DFT results

Calculations on the N_{O} defect in RaPdO2 (#63) (1 in 16) with mBEEF (remark: doubtful) yield a theoretical largest gap near E_F of 0.736 eV.

With HSE06 hybrid DFT, we obtain for Te substituting for Cu in Cu2O (Pn-3m) (1 in 16) a theoretical largest gap near E_F of 1.230 eV and a theoretical HOMO-LUMO energy gap ΔE_HL of 0.000 eV. Experiment gives undoped Cu2O (Pn-3m) a band gap of 2.17 eV (0 K, direct).

Calculations on the Ag_{Cu} defect in wurtz-stannite MgCu2SiSe4 (1 in 8) with HSE06 hybrid DFT yield a theoretical largest gap near E_F of 2.071 eV and a theoretical HOMO-LUMO energy gap ΔE_HL of 2.071 eV.

Calculations on the neutral Ga_{In} defect (site 1 of 3) in Sc2In3GaN6 (#156) (36-atom cell) with DD-RSH-CAM yield a theoretical largest gap near E_F of 2.439 eV and a theoretical HOMO-LUMO energy gap ΔE_HL of 2.439 eV.

Calculations on the neutral V_{Zn} defect in CdZnGeO4 (#63) (28-atom cell) with r²SCAN0 (remark: doubtful) yield a theoretical largest gap near E_F of 2.623 eV.

With HSE06 hybrid DFT, we obtain for the In_{Cd} defect (site 2 of 5) in Cd7ZnS8 (#38) (1 in 14) a theoretical largest gap near E_F of 1.918 eV and a theoretical HOMO-LUMO energy gap ΔE_HL of 0.000 eV.

With HSE06 hybrid DFT, we obtain for InGaAlAs3 (#5) a theoretical largest gap near E_F of 1.350 eV and a theoretical HOMO-LUMO energy gap ΔE_HL of 1.350 eV.

With HSE06 hybrid DFT, we obtain for the neutral Cu_{Cd} defect in stannite Cu2CdGeS4 (32-atom cell) a theoretical largest gap near E_F of 1.556 eV and a theoretical HOMO-LUMO energy gap ΔE_HL of 0.000 eV. When undoped Cu2CdGeS4 (wurtz-stannite, Pmn21) is measured, the band gap is 2.0 eV (300 K, average or recommended value).